HSE gives the Ba 3d5/2 core level of Ba4Ta2O9 (P63/m) a binding energy below the valence band edge of 773.35 eV.